First-principles data

Crystal; Symmetry; System; Method; Remark; E_seg per Al atom (bulk → relaxed cleavage surface, negative values weaken cohesion) [eV]; Relative change in relaxed W_sep vs. the pure crystal [%]
Cu; Fm-3m; cleavage through a sheet of Al on Cu sites in the (111) plane, 2.01 Al per nm² or 1 per 9 primitive cells of the plane, neutral cell, cut between atomic planes 2.06 Å apart; RPBE on rescaled r2SCAN geometries; the same calculation in r2SCAN missed its lab check; -0.04; -0.5